Compound; Space group; Case; Theory; Remark; Result
Cu4Bi2O; P1; -; r2SCAN+rVV10; -; formation energy -0.3 eV per atom
ScTi3Sb4; R-3m; -; r2SCAN+rVV10; the magnetic order is undecided; magnetic moment per atom 0.0 μ_B/atom
BaPdSc2O6; P-1; -; DFT-r2SCAN; -; atomic volume 14 A^3/atom
PCl5; P4/nmm; -; r2SCAN+rVV10; -; atomic volume 27 A^3/atom
Y3Rh2Sb3 (1 0 1) surface; P21/m; -; DFT-r2SCAN; -; work function 3.4 eV
MgFe3Al2; P-3m1; -; DFT-r2SCAN; -; bulk modulus B0 98 GPa
Co5Ni2; C2/m; -; DFT-r2SCAN; -; "shear modulus of elasticity 95 GPa; elastic modulus 250 GPa"
Co6NiGe; Fm-3m; double counting: fixed, bands: r2scan, kelvin: 600; r2SCAN+DMFT at 600 K with a fixed double counting, paramagnetic; -; Eg (DMFT, paramagnetic) 0.0 eV
LiNi3O4; Cmmm; -; DFT-HSE06; -; formation energy -1.5 eV per atom
Ni2TeS2; P-3; -; r2SCAN+rVV10; -; formation energy -0.4 eV per atom
Ru2IrO7; P21/c; -; r2SCAN+rVV10; -; atomic volume 11 A^3/atom
MgWP2; P63/mmc; -; the learned potential PET-MAD, at its own relaxed structure and not DFT's; -; "equilibrium volume predicted by a machine-learned interatomic potential 16.24 A^3/atom; ML-potential energy of formation for structures optimised with the same potential -0.495 eV per atom; formation energy with respect to competing phases, with relaxations and energies from the same ML interatomic potential 86 meV per atom"
Ca3Fe2Si4O14; C2/c; -; r2SCAN+U; -; "shear modulus of elasticity 43 GPa; elastic modulus 113 GPa"
LiAgFeNbO5; C2; -; DFT-r2SCAN; -; "highest magnetic moment on any atom 3.59 μB; saturation magnetization 0.00 T; energetic preference for ferromagnetism over the lowest-lying alternative ordering -370 meV per magnetic atom"
Cs2NiFeO4; R-3; -; r2SCAN+U; -; "shear modulus of elasticity 26 GPa; elastic modulus 69 GPa"
HfZr2Ta2Al2Si (0 0 1) surface; Cmcm; -; DFT-r2SCAN; -; γ_surf 2.4 J m⁻²
FeSn2Ge; Cmcm; -; DFT-r2SCAN; -; formation energy 0.3 eV per atom
SrCa4Si2; P4/nmm; -; DFT-r2SCAN; -; magnetic moment per atom 0.0 μ_B/atom
LaYTiO5; P21/c; -; DFT-r2SCAN; -; atomic volume 14 A^3/atom
CaMgGe; Pnma; -; DFT-r2SCAN; -; "theoretical density 3.28 g/cm3; cohesive energy 3.22 eV per atom"
Mn3FeGe3; Cmcm; -; DFT-r2SCAN; -; "highest magnetic moment on any atom 3.55 μB; saturation magnetization 0.85 T; abs((N_↑ − N_↓)/(N_↑ + N_↓)) at EF 4 %; energetic preference for ferromagnetism over the lowest-lying alternative ordering -13 meV per magnetic atom"
ScVN2; R-3m; -; DFT-r2SCAN; -; "highest magnetic moment on any atom 1.18 μB; saturation magnetization 0.00 T; abs((N_↑ − N_↓)/(N_↑ + N_↓)) at EF 0.00 %; energetic preference for ferromagnetism over the lowest-lying alternative ordering -111 meV per magnetic atom"
Hf3MoN6; R3; -; DFT-r2SCAN; -; theoretical lowest direct bandgap 1.50 eV
MoNi4P; Pnma; -; DFT-r2SCAN; -; formation energy -0.2 eV per atom